Simulation summary

## HfS$_{8}$SiSnZr in Pmmm, #47
PBEsol results
volume: 21.3 Å³ per atom